Simulation summary

When the (001) surface plane of InGaAlN3 (indium gallium aluminum nitride) [P21, No. 4] (14.6 Å film) is calculated with LDA, the electron affinity is 4.65 eV.
When the hcp Al(10-10) surface (7.4 Å film) is calculated with r2SCAN (remark: doubtful), the DOS near EF (about ±0.2 eV) is 0.410 states/eV per atom.